Simulation summary

thermal ALD of Rh on Rh(211) from Rh(CH2CHCH2)3, then O3, doses: 10 Pa for 2 s then 100 Pa for 10 s, with 5 s purges
functional: a mean-field microkinetic model on rev-vdW-DF2 (worse than guessing on published processes)
remark: this model missed its lab check; every site acts as a step edge in the model; the precursor already loosens a ligand as it lands; the model has no sink for the precursor's carbon, so any that stays limits growth; saturation is unsure, as dense layers rebuild the surface; no growth of Rh; that may be false, as this functional puts deposition too far uphill; the cycles swing, perhaps falsely, and their mean is taken
net Rh growth per cycle (200 °C): 0.13 atoms/nm²

RhSi thermal ALD with sequential RhCp(CO)2 and SiH3Cl pulses on Si-terminated RhSi(011) (MnP-type cell with b < a < c), doses: 10 Pa for 2 s then 100 Pa for 10 s, with 5 s purges
functional: a mean-field microkinetic model on RPBE//rev-vdW-DF2 (worse than guessing on published processes)
remark: this model missed its lab check; the model has no sink for the precursor's carbon, so any that stays limits growth; some by-products' volatility is assumed; no growth of RhSi, with solid SiC favoured; that may be false, as this functional puts deposition too far uphill
net Rh growth per cycle (300 °C): 0.00 atoms/nm²
net Si growth per cycle (300 °C): 0.00 atoms/nm²